DFT results

Task: estimate the r²SCAN+rVV10 result for a free-standing ZrO2 slab (parent phase: monoclinic P21/c, orientation: (011), cation layers: 3) (before adsorption) (remark: the same calculation in HSE06 missed its lab check; the k-mesh can miss a band edge).
Answer: bulk-referenced ionization potential on the side with the higher vacuum level 7.08 eV and depth of the bulk valence band maximum below the lower of the two surface vacuum levels 6.43 eV

Q: What does one-shot HSE06 on r²SCAN+rVV10 orbitals and geometries give for a substrate-free HfO2 film 2 cation layers thick, cut parallel to the (111) plane of the cubic Fm-3m crystal (before adsorption) (remark: not checked against measurements; the k-mesh can miss a band edge)?
A: The ionisation energy (mean of both faces) is 7.98 eV, the E_vac − E_CBM averaged over both faces is 1.67 eV and the calculated electronic band gap (counting any surface states) is 6.3 eV.

Task: estimate the one-shot HSE06 on r²SCAN+rVV10 orbitals and geometries result for a freestanding Hf0.5Zr0.5O2 membrane with (011) faces and 12 cation layers, derived from the polar oIII polymorph (Pca2_1) (polar c axis, alternating Hf/Zr planes, (1×2) surface cell, 1 O²⁻ added to the positive face and as many removed from the negative face per 75 Å²) (remark: this method missed its lab check; the k-mesh can miss a band edge).
Answer: ionization energy from the bulk VBM at the positive polar surface 7.12 eV and ionisation potential from the bulk valence band maximum at the negatively polarised face 7.12 eV